Computed values

LDA predicts that t-phase (P42/nmc) HfO2 with an uncompensated O-vacancy concentration of 1.56% of O sites (pseudomorphic to the polar phase's (001) plane biaxially strained by 0%, adopting its own minimum-energy orientation, Hf32O63 cell) (remark: not checked against measurements) has an ε_∞ (mean) of 5.37.

PBEsol predicts that ZrO2:Al,Ga (P21/c monoclinic), Al on 3.12% and Ga on 3.12% of cation sites, compensating vacancies on 1.56% of O sites (unstressed, disorder represented by a single Zr30AlGaO63 quasirandom cell) (remark: not checked against measurements) has an ε_∞ (mean) of 5.19.

r2SCAN+rVV10 predicts that ZrO2:(La,Ta) in the polar Pca2₁ phase, on 12.5% and 12.5% of cation sites respectively (unstressed, disorder represented by a single Zr24La4Ta4O64 quasirandom cell) (remark: not checked against measurements; the polar phase is strongly distorted) has an ε_∞ (mean) of 4.99.

r²SCAN predicts that the polar Pca2₁ phase of HfO2 with 12.5 cat.% Nb and N on 6.25% of anion sites (unstressed, disorder represented by a single Hf28Nb4O60N4 quasirandom cell) (remark: not checked against measurements) has an ε_∞ (mean) of 5.16.

r²SCAN gives the tetragonal polymorph of ZrO2 (P42/nmc) with 6.25% of its cation sites taken by Y and 6.25% by Nb (on a (001) polar-phase template at 0% epitaxial strain, in its own energetically favored orientation, one Zr28Y2Nb2O64 quasirandom configuration) (remark: not checked against measurements) an ε_∞ (mean) of 5.04.

r2SCAN+rVV10 predicts that monoclinic P21/c HfO2 with 6.25% cation-site Mg doping and 3.12% of O sites vacant for charge compensation (unstressed, disorder represented by a single Hf30Mg2O62 quasirandom cell) (remark: not checked against measurements) has an ε_∞ (mean) of 4.44.

r2SCAN+rVV10 predicts that aluminum- and silicon-doped Pca2_1 ZrO2 with the two dopants on 12.5% and 6.25% of the cation sites respectively and 3.12% of the O sites vacant for charge compensation (unstressed, disorder represented by a single Zr26Al4Si2O62 quasirandom cell) (remark: not checked against measurements; the polar phase is strongly distorted; the cell is held, and may deform if free) has an ε_∞ (mean) of 4.69.

LDA predicts that tetragonal (P42/nmc) ZrO2 with Ta on 12.5% of the cation sites and compensating vacancies on 3.12% of the cation sites (stress-free, one quasi-random Zr27Ta4O64 cell) (remark: not checked against measurements; the tetragonal cell is distorted, and is tetragonal only on average) has an ε_∞ (mean) of 5.61.

PBEsol predicts that polar o-Hf0.5Zr0.5O2 with 6.25% of the cations replaced by Te (unstressed, disorder represented by a single Hf15Zr15Te2O64 quasirandom cell) (remark: not checked against measurements) has an ε_∞ (mean) of 5.50.

LDA predicts that tetragonal (P42/nmc) ZrO2 with Ge on 6.25% of the cation sites, with the dopants filling adjacent cation planes in turn, normal to the polar phase's b axis (stress-free, Zr30Ge2O64 cell) (remark: not checked against measurements) has an ε_∞ (mean) of 5.53.

PBEsol predicts that lanthanum- and silicon-doped Pca2_1 Hf0.5Zr0.5O2 with the two dopants on 6.25% and 3.12% of the cation sites respectively and 1.56% of the O sites vacant for charge compensation (unstressed, disorder represented by a single Zr15Hf14La2SiO63 quasirandom cell) (remark: not checked against measurements) has an ε_∞ (mean) of 5.20.

r2SCAN+rVV10 predicts that yttrium and fluorine co-doped monoclinic Hf0.5Zr0.5O2 (P21/c) with cation-site and anion-site dopant fractions of 6.25% and 3.12% respectively (unstressed, disorder represented by a single Hf15Zr15Y2O62F2 quasirandom cell) (remark: not checked against measurements) has an ε_∞ (mean) of 4.62.

r2SCAN+rVV10 predicts that ZrO2:(Y,Ta) in the polar Pca2₁ phase, on 3.12% and 3.12% of cation sites respectively (unstressed, disorder represented by a single Zr30YTaO64 quasirandom cell) (remark: not checked against measurements) has an ε_∞ (mean) of 5.05.

r²SCAN predicts that ZrO2 in the tetragonal P42/nmc structure with Y replacing 6.25% of the cations, charge-balanced by vacancies on 1.56% of the O sites (on a (001) polar-phase template at +1% epitaxial strain, in its own energetically favored orientation, one Zr30Y2O63 quasirandom configuration) (remark: not checked against measurements; the tetragonal cell is distorted, and is tetragonal only on average) has an ε_∞ (mean) of 4.85.

r2SCAN+rVV10 gives vacancy-compensated Zn-doped Pca2₁ Hf0.5Zr0.5O2, Zn on 3.12% of cation sites and vacancies on 1.56% of O sites (unstressed, disorder represented by a single Zr16Hf15ZnO63 quasirandom cell) (remark: not checked against measurements) an ε_∞ (mean) of 4.86.

r²SCAN gives monoclinic (P21/c) Hf0.5Zr0.5O2 with Al on 12.5% of the cation sites, Ge on 6.25% of the cation sites and compensating vacancies on 3.12% of the O sites (stress-free, one quasi-random Hf13Zr13Al4Ge2O62 cell) (remark: not checked against measurements) an ε_∞ (mean) of 4.43.

r2SCAN+rVV10 predicts that monoclinic HfO2 (P21/c) containing W substituents at 6.25% of cation sites, with charge neutrality kept by cation vacancies at 3.12% of cation sites (unstressed, disorder represented by a single Hf29W2O64 quasirandom cell) (remark: not checked against measurements) has an ε_∞ (mean) of 4.70.

r2SCAN+rVV10 predicts that monoclinic P21/c ZrO2 with 12.5% cation-site Sm doping and 3.12% of O sites vacant for charge compensation (unstressed, disorder represented by a single Zr28Sm4O62 quasirandom cell) (remark: not checked against measurements) has an ε_∞ (mean) of 4.76.

HSE06 gives tetragonal (P42/nmc) HfO2 with Er on 12.5% of the cation sites and compensating vacancies on 3.12% of the O sites (stress-free, one quasi-random Hf28Er4O62 cell) (remark: not checked against measurements; the tetragonal cell is distorted, and is tetragonal only on average) an ε_∞ (mean) of 4.35.

PBEsol gives tetragonal (P42/nmc) ZrO2 with Al on 6.25% of the cation sites and compensating vacancies on 1.56% of the O sites (clamped to the polar phase's (001) plane at -3% biaxial strain, in its own lowest orientation, one quasi-random Zr30Al2O63 cell) (remark: not checked against measurements) an ε_∞ (mean) of 5.41.

LDA gives Hf0.5Zr0.5O2:(Y,Ta) in the polar Pca2₁ phase, on 3.12% and 3.12% of cation sites respectively (unstressed, disorder represented by a single Hf15Zr15YTaO64 quasirandom cell) (remark: not checked against measurements) an ε_∞ (mean) of 5.33.

LDA gives tetragonal (P42/nmc) HfO2 with Ce on 9.38% of the cation sites (stress-free, one quasi-random Hf29Ce3O64 cell) (remark: not checked against measurements) an ε_∞ (mean) of 5.51.

LDA gives ZrO2:La,Y (P21/c monoclinic), La on 6.25% and Y on 6.25% of cation sites, compensating vacancies on 3.12% of O sites (unstressed, disorder represented by a single Zr28La2Y2O62 quasirandom cell) (remark: not checked against measurements) an ε_∞ (mean) of 5.16.

r²SCAN gives ZrO2:Al,Sc (P21/c monoclinic), Al on 3.12% and Sc on 3.12% of cation sites, compensating vacancies on 1.56% of O sites (unstressed, disorder represented by a single Zr30AlScO63 quasirandom cell) (remark: not checked against measurements) an ε_∞ (mean) of 4.78.